When Ta2MnAl3 (R-3m, No. 166) is calculated with r2SCAN+rVV10, the enthalpy of formation is -0.36 eV per atom. When LaFe(BO3)2 (R-3, No. 148) is calculated with r2SCAN+U, the atomic volume is 11.3 Å^3/atom. We ran r2SCAN+rVV10 on the (100) surface of In4GeSe4 (Pa-3) and found that its surface energy σ is 0.64 J m-2. We ran DFT-r2SCAN on Rh2AuSn4 (R-3m, No. 166) and found that its net magnetization is 0.00 μB per atom.